At the HSE06 level, a F$_{\mathrm{i}}$ center in wurtzite indium nitride (P6$_3$mc) (remark: a lower state may be missing; a charge may not be stable; this method missed its lab check) shows a max. stable charge state q of 1 e.

According to r2SCAN on HSE06 geometries, Co on Hf's site in monoclinic HfO2 (P21/c) (charge +1, spin 1, about C1 symmetry, nucleus: Co with 6 O at 1.83 to 2.06 Å, part of the defect and with the most spin) (remark: not checked against measurements; a lower, rearranged state exists; the ground state is unsure) has a cobalt-59 electric quadrupole coupling constant eQV_zz/h of 101 MHz.

At the HSE06 level, wurtzite Al$_{0.75}$Sc$_{0.25}$N with 8.33% Ca and 8.33% Hf on the cation sublattice (stress-free, one quasi-random Al28Sc12Hf4Ca4N48 cell) (remark: the same calculation in r2SCAN+rVV10 missed its lab check) shows an in-plane optical dielectric constant (perpendicular to c) of 4.86 and an ε$_∞$,∥ of 5.10.

At the ωB97M-V//PBE0-D3(BJ) level, the gas-phase reaction Se(SiMe3)2 + HF → Se(SiMe3)F + SiHMe3 (remark: not checked against measurements) shows a ΔH_298K for the reaction of 187.1 kJ mol⁻¹, a Gibbs free energy of reaction at 298 K and 1 bar of 175 kJ mol⁻¹, a Gibbs free energy of reaction at 500 K and 1 bar of 166 kJ mol⁻¹ and a Gibbs free energy of reaction at 700 K and 1 bar of 158 kJ mol⁻¹.

According to optB88-vdW//rev-vdW-DF2, OH* + * → H* + O* on Co(0001), with * a surface site (remark: the same calculation in rev-vdW-DF2 missed its lab check) has a reaction barrier measured from the adsorbed reactant of 1.06 eV.

According to r2SCAN+rVV10 on r2SCAN geometries, amorphous MgAl$_2$O$_4$ with one added Al atom (mean over cells' lowest sites) (remark: not checked against measurements; a learned potential made the glass; a charge between them is left out, as it didn't stay on the guest) has a transition level ε(+3/+1) measured from the VBM of 3.35 eV.

At the r2SCAN+rVV10//rev-vdW-DF2 level, SiClOCH$_3$(a) → CH$_3$O(a) + SiCl(a) at the Si-terminated TaSi$_2$(10$\bar{1}$2) surface (remark: the same calculation in rev-vdW-DF2 missed its lab check) shows a reaction barrier measured from the adsorbed reactant of 0.07 eV.

At the r2SCAN+rVV10 level, the reaction Hf(NMe2)4 → Hf(NMe2)3* + NMe2* (Hf(NMe2)4 = tetrakis(dimethylamido)hafnium) at a full inhibitor layer of ethanol (bound by EtOH → C2H5O* + ½ H2; 5.7 per nm²), less one molecule per cell, on bare Ru(0001) (1.57 nm² cell) (remark: an unconfirmed saddle; the inhibitors move aside, over an unknown barrier) shows a r‡(Hf–N) for the reacting atoms of 2.78 Å and a r‡(N–Ru) for the reacting atoms of 2.17 Å.

At the r2SCAN level, a Ga atom (neighbours O at 1.84, 1.84, 1.90 and 1.92 Å; nearest metal Zn at 3.02 Å; 4.48 Å from the defect) at an O vacancy (charge +1; the missing O was bonded to 1 In and 3 Zn; nearest metals In at 1.9 Å, Zn at 2.3 Å, Zn at 2.3 Å, Zn at 2.5 Å and Ga at 3.8 Å) in InGaZnO$_4$ (amorphous, low density, 5.24 g/cm³) (remark: not checked against measurements; a learned potential made the glass; this method's Ga and In couplings were 30 to 70% too small in two measured radicals; the isotropic part lacks core polarization; this form is never the stable one in HSE06) shows an a$_{iso}$ for ⁶⁹Ga of 121 MHz, a ⁶⁹Ga hyperfine tensor eigenvalue closest to zero of 117 MHz, a ⁶⁹Ga hyperfine principal value (intermediate in magnitude) of 117 MHz and a gallium-69 principal hyperfine parameter A of largest magnitude of 128 MHz.

According to r2SCAN, the N$_{\mathrm{O}}$–Ge$_{\mathrm{Zr}}$ center in monoclinic zirconia (P2$_1$/c) (charge -1, on the O site with 4 Zr at 2.15 to 2.27 Å) has a q$_{Bader}$(O) for one atom 2.9 Å from the defect center of -1.33 e, a q$_{Bader}$(Zr) for one atom 3.1 Å from the defect center of 2.64 e, a q$_{Bader}$(O) for one atom 3.1 Å from the defect center of -1.30 e, a q$_{Bader}$(O) for one atom 3.3 Å from the defect center of -1.31 e, a Bader charge of one O atom 3.5 Å from the defect center (lower value of the 2 types at that distance) of -1.37 e and a q$_{Bader}$(O) for one atom 3.5 Å from the defect center (higher of 2 distinct values at this distance) of -1.31 e.

According to PBE0-D3(BJ)//ωB97X-D3(BJ), the electron-induced fragmentation of gas-phase CCl into Cl⁺, a neutral carbon atom and 2 outgoing electrons (remark: not checked against measurements) has a minimum energy thermochemically required for the reaction at 0 K of 17.29 eV.

At the r2SCAN on HSE06 geometries level, interstitial H in α-quartz SiO2 (P3221) (charge 0, spin 1/2, about C2 symmetry, nucleus: Si with 4 O at 1.61 Å, 2.81 Å from the atom with the most spin, mean of 2 alike) (remark: this charge is never the stable one; the isotropic part lacks core polarization) shows an isotropic hyperfine constant a(²⁹Si) of 1.50 MHz and an axial component b of the ²⁹Si hyperfine tensor (A∥ = a + 2b) of -0.69 MHz.

According to ωB97X-D3(BJ), gaseous SiF3(SH) (name: trifluoro(sulfanyl)silane) has a ZPVE of 0.528 eV, a lowest harmonic frequency of 138 1/cm and a highest normal-mode frequency (harmonic) of 2745 1/cm.

According to r2SCAN, the 90° Shockley partial in BAs (F-43m) (Burgers vector 1/6⟨112⟩, line along ⟨110⟩, glide plane (111), core structure: glide set, with the single-period reconstruction, dipole array with cores 16 Å apart) (remark: this method missed its lab check; the cell has little or no gap, so it may not be converged) has a core energy relative to the lowest-energy core structure in r2SCAN, average of the As and B cores of 0.045 eV/Å.

At the RPBE//rev-vdW-DF2 level, Cu(CH$_3$N(CH$_3$)CH$_2$CH(CH$_2$)O)* → Cu* + CH$_3$N(CH$_3$)CH$_2$CH(CH$_2$)O* over the Al-terminated θ-CuAl$_2$ (001) surface (remark: this method puts whole depositions too far uphill; the surface itself rearranges) shows a ΔE$_{rxn}$ (species adsorbed separately) of -0.01 eV.

According to ωB97M-V//ωB97X-D3(BJ), the gas-phase dissociation n-C3F7 → CF3CF2CF + F (parent molecule: heptafluoropropyl radical) (remark: not checked against measurements) has a bond dissociation energy at 0 K of 4.73 eV.

According to PBEsol, substitutional Pt on the W site at the 1/2⟨111⟩ screw dislocation in tungsten (Im$\bar{3}$m) (Burgers vector 1/2⟨111⟩, line along ⟨111⟩, one defect per 8.2 Å of line) has a nearest-neighbor distance of Pt at the dislocation core of 2.68 Å, a Löwdin atomic charge of Pt at the dislocation core of 0.39 e, a distance from the dislocation core center to the most stable site of 1.6 Å and an excess Voronoi volume of the lowest-energy site, evaluated in the undecorated dislocation core of 3.4 %.

At the optB88-vdW//rev-vdW-DF2 level, the reaction H2O* + O* → 2 OH* on Al-terminated Al3Ta(110) (remark: not checked against measurements) shows a ΔE$_{rxn}$ (species adsorbed separately) of -0.81 eV.

According to transition-state theory on rev-vdW-DF2//r2SCAN+rVV10, the reaction [C2H5O]* + MoCl5 → Cl* + [C2H5O]MoCl4 at a full inhibitor layer of ethanol (bound by EtOH + OH* → C2H5O* + H2O; 4.7 per nm²) on amorphous Ta2O5 with 4.7 OH per nm² (1.27 nm² cell, gas at 10 Pa) (remark: not checked against measurements; a higher saddle may lie on the way; from a constrained structure, not a true saddle; in the adsorbed product the ligand only bridges to the surface; one patch of a glass that a learned potential made; the products lie above the transition state; the slab has a lower form; the top may be a constrained point on the way into the layer; with estimated vibrations) has a common logarithm of the rate coefficient for the reverse process (per second) at 400 °C of 6.5.

At the TASK on r2SCAN geometries level, In$_2$O$_3$:Al (Ia-3, 6.25% of In sites, [Al] = 1.9×10²¹ cm⁻³) (periodic array of neutral dopants, site beside 6 O, at the undoped r2SCAN lattice, site symmetry -3, no spin-orbit coupling) (remark: the same calculation in HSE06 missed its lab check; another form is close in energy, and other methods may prefer it; other states lie between the host-like edges) shows a computed dopant-induced band-gap change ΔE$_g$ between host-derived band edges of 0.014 eV.

According to LAK on r2SCAN geometries, a Ga atom (bonded to 4 O; 3.91 Å from the defect) at interstitial H (charge -1; as H on metal; nearest metals Ga at 1.6 Å, Ga at 2.1 Å, Ga at 2.9 Å, Zn at 3.1 Å and Zn at 3.2 Å) in amorphous gallium-zinc oxide (2:1 Ga:Zn) (remark: such values missed their lab check; a learned potential made the glass; usually not the lowest form at this charge; includes a lasting rearrangement of the glass; the sign means little, as η is near 1) has a C_Q(⁷¹Ga) of 9.2 MHz.

At the LC-ωPBE-D3(BJ)/SMD//B3LYP-D4 level, the aqueous oxidation of the Ga-N bond of GaCl2(H2O)-NH2 (a cluster model of GaN) by H2O2 (3 further explicit waters, etchant at 1 mol/L, multistep oxidation) (remark: this method missed its lab check; the metal has fewer neighbors than in many solids, so may react far more easily than its film; the metal may hold too few waters; ωB97M-V's barriers on metals are below measured ones) shows an overall free-energy barrier ΔG‡ (25 °C, largest climb from the reactants or any earlier minimum) of 194.1 kJ mol⁻¹ and a log10 of the Eyring rate constant per bond (s⁻¹) at 25 °C and 1 M etchant of -21.2.

At the PBEsol level, interstitial O at the (131) twin boundary of C54-TiSi$_2$ (1.37 solute atoms per nm², with a the shortest axis and c the longest) (remark: not checked against measurements) shows a lowest segregation energy relative to the same kind of site in bulk TiSi$_2$ (negative if bound) of -1.16 eV.

According to B2GP-PLYP-D3(BJ)//ωB97X-D3(BJ), gaseous Ta(OMe)2⁻ (triplet, anion of: dimethoxotantalum) (remark: the singlet is spin-contaminated, so the true gap is probably about twice this; a ground state's spin is unsure; spin-contaminated) has an electronic energy of the singlet state with respect to the triplet state of 0.18 eV.